We ran r2SCAN meta-GGA on Ag4TiSe4 (I-42m) (remark: doubtful) and found that its electron band mass is 1.67 mₑ.
When RbLiZnSe2 (I-4m2) is calculated with DFT-LDA, the electron band mass is 0.17 mₑ.
When ordered PbHf0.5Ti0.5O3 (R3) is calculated with LAK, the electron band mass is 0.93 mₑ.
When CaYAgTe3 (Cmcm) is calculated with TASK, the electron band mass is 0.73 mₑ.
When BaMgO2 (Cmcm) is calculated with r2SCAN meta-GGA, the electron band mass is 0.56 mₑ.
We ran rVV10 on SnPt3S8 (C2/m) and found that its electron band mass is 0.38 mₑ.
When ZrTi2Se3H3I3 (Cm) is calculated with r2SCAN+rVV10 (remark: doubtful), the electron band mass is 1.00 mₑ.
When LiZrIrSi (F-43m) is calculated with HSE06 hybrid DFT, the electron band mass is 0.44 mₑ.